Simulation summary

| Formula | Symmetry | Case | Theory | Result |
|---|---|---|---|---|
| AgBO2 | C2/c | (001) surface, 3.8 Å film | HSE06 hybrid DFT | theoretical smallest direct gap 4.574 eV |
| TaAs | I41md | point defect Bi_{As}, 1 in 18 | HSE06 hybrid DFT | theoretical gap between filled and empty levels 0.000 eV |